DFT-r2SCAN run on W at the fcc Cu Σ7 (321)[-111] symmetric tilt GB, one impurity atom per 0.96 nm² (remark: this method missed its lab check) finished: segregation energy from a substitutional site in bulk Cu (negative if bound) (most stable site) = -0.53 eV
DFT-r2SCAN run on Au at the Cu(111)/3C-SiC(111) coincidence interface with Si-terminated SiC, one impurity atom per 0.72 nm², near-coincidence match of 13:9 surface cells, in-plane rotation 13.9°, misfit accommodated by straining SiC -1.4% and -1.4% (remark: not checked against measurements; an idealized interface, with no sites tried inside the SiC) finished: segregation energy from a substitutional site in bulk Cu (negative if bound) (most stable site) = -0.40 eV